Calculations on CuSn2Sb3 in Cc with r²SCAN yield a bulk modulus B of 49 GPa.

Calculations on Sb(TeO3)Cl in Pnma with r²SCAN+rVV10 yield a bulk modulus B of 35 GPa.

With r²SCAN+rVV10, we obtain for monoclinic yttrium indium telluride YInTe3 in C2/m a bulk modulus B of 38 GPa.

With r²SCAN+rVV10, we obtain for monoclinic HgSn3SbP in P2_1/m a bulk modulus B of 38 GPa.

With r²SCAN, we obtain for YTh2 in P-6m2 a bulk modulus B of 50 GPa.

With r²SCAN, we obtain for cubic intermetallic Ta7Mo in Im-3m a bulk modulus B of 211 GPa.

With r²SCAN, we obtain for monoclinic magnesium aluminum oxide MgAl10O16 in Cm a bulk modulus B of 212 GPa.

Calculations on monoclinic MoGeAs in C2/m with r²SCAN yield a bulk modulus B of 151 GPa.